Calculated properties

Calculations on a He interstitial in NiSi2 (Fm-3m, cubic) (preferred site, He with 8 Si and 6 Ni as neighbors, referenced to gas-phase He) with r2SCAN+rVV10 on rescaled r2SCAN geometries (remark: not checked against measurements) yield a solution energy (without zero-point energy) of 1.72 eV and a solution energy (with zero-point energy from r2SCAN) of 1.84 eV.
With ωB97M-V/SMD//B3LYP-D4, we obtain for the first intermediate in the aqueous cleavage of the Si-C bond of SiF3-CH2Cl (a cluster model of a low-k film, as made or after a plasma) by F⁻ (3 further explicit waters, etchant at 1 mol/L, associative path; at this point: adduct) a Si-C Wiberg bond order (bond to the leaving group) of 0.72, an intrinsic atomic orbital charge on the central Si of 1.96 e and an intrinsic atomic orbital charge on the leaving C of -0.72 e.
With r2SCAN+rVV10//rev-vdW-DF2, we obtain for the reaction CH3CH2OH* → CH2CH2OH* + H* on Ir(111) precovered with 1.9 hfac per nm² (1.61 nm² cell, hfac: hexafluoroacetylacetonate) (remark: not checked against measurements) a reaction energy (each species adsorbed separately) of -0.16 eV.
Calculations on SiC (P6_3mc, hexagonal) (polytype 6H, shear plane (0001), shear direction [1-100], other σ_ij = 0) with r²SCAN yield a lowest phonon frequency (of the zone-centre optical modes, negative if imaginary, at 24.5% shear strain) of 2.79 THz.
Calculations on the Si dangling bond with one back bond each to Ge, O and Si near the SiO2/Si0.5Ge0.5(001) interface (Si0.5Ge0.5 strained to Si) (0.7 Å into the Si0.5Ge0.5 from interface 2, total charge 0, reaction: Si-H + H′2 → Si-H′ + HH′) with r2SCAN + transition-state theory with a kT/h prefactor (remark: one path at one site in one model; the products have a lower arrangement; the same calculation in HSE06 missed its lab check) yield a log10 of the zero-point-corrected reverse rate per second (at 125 °C) of -4.0 and a log10 of the zero-point-corrected reverse rate per second (at 400 °C) of 3.1.
Calculations on a Hg-on-Al substitution in wurtzite AlN (P6_3mc, hexagonal) (charge +1, spin 1, about Cs symmetry, nucleus: Al with 4 N at 1.88 to 1.90 Å, 1.9 Å from the atom with the most spin, mean of 2 alike) with r2SCAN on HSE06 geometries yield a quadrupole coupling eQVzz/h of ²⁷Al of 4.39 MHz and a net spin on the atom (in its Voronoi cell) of -0.002 electrons.
Calculations on an O atom (bonded to 3 Ga and 1 Zn at 1.89 to 2.15 Å) in amorphous In-Ga-Zn oxide (In:Ga:Zn = 1:2:1) (defect-free, quenched sample 7) with HSE06 on r2SCAN geometries (remark: such values missed their lab check; a learned potential made the glass) yield a quadrupole coupling C_Q of ¹⁷O of 3.30 MHz.
Calculations on one impact of a neutral 25 eV Ar atom on hydroxylated monoclinic HfO2(-111), with 2.3 terminal OH and 2.3 bridging OH per nm², after adding 3.1 HF per nm² (normal incidence, aim point 0.1 Å from the highest-lying Hf, line–atom distances 0.69 Å (F, 0.3 Å above top) and 0.10 Å (Hf, 1.6 Å below top), 0 K slab, depth = distance below the highest host atom, negative when above) with r2SCAN molecular dynamics (remark: the total energy wasn't well conserved; one trajectory, not a mean) yield a kinetic energy of the projectile (at 58.3 fs) of 2.66 eV, a kinetic energy of the projectile (at 96.4 fs) of 1.64 eV, a kinetic energy of the projectile (at 118.4 fs) of 1.74 eV, a kinetic energy of the projectile (at 140.4 fs) of 1.78 eV and a kinetic energy of the projectile (at 181.6 fs) of 1.79 eV.
Calculations on gaseous SiH2(iBu) (name: dihydrido(isobutyl)silicon) with binary-encounter-Bethe (BEB) theory on G0W0 levels//ωB97X-D3(BJ) (remark: not checked against measurements) yield a total electron-impact ionization cross section at 10 eV of 0.304 Å², a total electron-impact ionization cross section at 12 eV of 0.732 Å², a total electron-impact ionization cross section at 15 eV of 2.55 Å², a total electron-impact ionization cross section at 20 eV of 6.42 Å², a total electron-impact ionization cross section at 30 eV of 11.8 Å² and a total electron-impact ionization cross section at 50 eV of 15.7 Å².
With r²SCAN, we obtain for a Si-on-O substitution in bixbyite Sc2O3 a unpaired electrons (charge +6) of 0.0, a unpaired electrons (charge +4) of 0.0, a unpaired electrons (charge +3) of 1, a unpaired electrons (charge 0) of 0.0, a unpaired electrons (charge -1) of 1 and a unpaired electrons (charge -2) of 0.0.
Calculations on an Au-on-Ce substitution in ceria (CeO2) with HSE06 (remark: a further charge may be stable) yield a highest stable charge of 1 e.
Calculations on the vapor-phase conversion of Si(CH3)4 and SiH3N(CH3)2 into Si(CH3)3(N(CH3)2) and SiH3CH3 via exchange of ligands with ωB97M-V//ωB97X-D3(BJ) (remark: not checked against measurements) yield a reaction enthalpy at 298 K of -7.4 kJ/mol, a Gibbs energy of reaction at 100 °C and 1 bar of -8.8 kJ/mol, a Gibbs energy of reaction at 200 °C and 1 bar of -8.8 kJ/mol, a Gibbs energy of reaction at 300 °C and 1 bar of -8.7 kJ/mol and a Gibbs energy of reaction at 400 °C and 1 bar of -8.5 kJ/mol.
With r²SCAN, we obtain for a La-on-Ta substitution in TaN (P-62m, hexagonal) (lowest of the nonequivalent sites, elemental-reference or zero-vacancy-energy bounds for the rich limits, equilibrium with other compounds disregarded) (remark: not checked against measurements; may not be converged with the cell's size) a solution energy (Ta-rich, La from bulk La) of 1.98 eV and a solution energy (N-rich, La from bulk La) of -0.72 eV.
Calculations on the reaction ZrCpCl3(g) + 47/4 Al(CH3)3(g) → ZrAl3(s) + 23/4 Al(CH3)2Cp(g) + 3 AlCl(g) + 95/4 H2(g) with RPBE//rev-vdW-DF2 (remark: this method missed its lab check, putting depositions too far uphill) yield an electronic reaction energy of 18.06 eV, a reaction free energy with each gas at 1 bar (200 °C) of 6.10 eV, a reaction free energy with each gas at 1 bar (300 °C) of 4.35 eV and a reaction free energy with each gas at 1 bar (400 °C) of 2.56 eV.
Calculations on a 6-atom Fe cluster on β-Si3N4(10-10) with 4.5 NH2 and 4.5 NH per nm² (lowest form found, unreacted with the surface) with r2SCAN+rVV10 (remark: this method missed its lab check; rests on an intact structure that is metastable against reacting with the surface) yield an energy to split into adsorbed clusters of 4 and 2 atoms of 3.83 eV and an energy to split into adsorbed clusters of 3 and 3 atoms of 4.02 eV.
Calculations on the gas-phase dissociative electron attachment e⁻ + GeF4(OH2) → GeF3(OH2)⁻ (as loosely held pieces) + F with CCSD(T)//ωB97X-D3(BJ) (remark: not checked against measurements) yield a thermochemical threshold energy at 0 K of 1.37 eV.